Calculated properties

Q: What does r2SCAN+rVV10 on rev-vdW-DF2 geometries give for an ordered monolayer of the thiol C11H25NS (R-SH → RS* + ½ H2, R = 11-aminoundecyl) on (111) face of bare copper (molecules packed at 4.55 per nm², 1 to a cell) (remark: this kind of calculation missed its lab check; without the metal adatoms that real thiolates bind; such changes were mostly too negative)?
A: The ΔWF upon coating is -1.51 eV.